DFT results

Formula	Symmetry	Functional	Remark	Energy of formation [eV/atom]	measured
ZnSiO3	P-1, no. 2	r2SCAN	-	-2.31	ZnSiO3 (phase not stated): formation enthalpy = -1260 kJ/mol (298 K)
TaNiCo	P63/mmc, no. 194	MACE-MPA-0 (machine-learned potential)	-	-0.22	-
Ag2AlGaS4	I-4, no. 82	SevenNet-l3i5 (machine-learned potential)	-	-0.64	-
Sc2AuIn	P4/mmm, no. 123	HSE06	-	-0.69	-
NbMoTe4	P-6m2, no. 187	r²SCAN+rVV10	-	-0.41	-
WMoRu4Ag2	Amm2, no. 38	LDA	doubtful: it includes the strain energy of another functional's geometry	0.33	-
Hf3ZrC2N2	P4/mmm, no. 123	r2SCAN	-	-1.57	-
AgCuGa4	P4/mmm, no. 123	MACE-MPA-0 (machine-learned potential)	-	-0.05	-
GaAlP2	P-4m2, no. 115	MS2	-	-0.59	-
MnPd3O6	Cmmm	HSE06	-	-0.74	-
Pb3Hf2SnO9	P3m1	WC	doubtful: it includes the strain energy of another functional's geometry	-2.25	-
Cd3ZnSTe3	R3m, no. 160	TM	doubtful: it includes the strain energy of another functional's geometry	-0.37	-